Computed values

Task: estimate the HSE06 result for Ge on Si's site next to S on O's site in alpha-quartz SiO2 [P3221] (charge +1, spin 1/2, about C1 symmetry, nucleus: O with 2 Si at 1.62 to 1.63 Å, 3.04 Å from the atom with the most spin).
Answer: smallest-magnitude principal value of the ¹⁷O hyperfine tensor -7.74 MHz, ¹⁷O HFC principal value Aii (second largest in magnitude) -7.78 MHz, largest-magnitude principal value of the ¹⁷O hyperfine tensor -21.5 MHz and core-polarization contribution to the ¹⁷O isotropic hyperfine coupling constant 3.45 MHz

Q: What does r2SCAN on r2SCAN+rVV10 geometries give for an O atom (bonded to 2 Si of the surface) of reacted RuO4 (split into ORu (on Ge and Si), 2 × O (on Ge and Si) and O (on Si)) on clean Si0.5Ge0.5(100)-p(2×2) with buckled dimers (surface coverage 0.82 nm⁻²) (remark: one random arrangement of the alloy; other products may be lower)?
A: The atoms-in-molecules (AIM) charge on O in the ground state is -1.64 e, the final-state Bader charge of O, including the core-hole charge is -0.99 e and the Bader electrons gained by the adsorbate upon core-hole creation (overestimates the charge transfer) is 0.27.

Q: What does r²SCAN give for vacancy-mediated Mn diffusion in Pd2Si (palladium silicide) [P-62m, hexagonal] (substituting for Pd, as a complex with a vacant Pd site) (remark: not checked against measurements; activation energies built on it missed their lab check)?
A: The activation energy for migration within the (001) plane is 1.13 eV, the upper limit on the migration energy for diffusion in all three dimensions is 1.36 eV and the highest saddle-point energy for solute jumps, relative to the most stable solute–vacancy pair is 0.69 eV.

Task: estimate the HSE06 result for the La_Hf–Mg_Hf center in ferroelectric orthorhombic hafnium oxide (charge 0, spin 1/2, about C1 symmetry, nucleus: O with 2 Hf at 2.11 to 2.17 Å and 1 Mg at 2.46 Å, with the most spin) (remark: the electron may be partly the host's own).
Answer: atomic p spin population ρp (PAW sphere) 0.647 electrons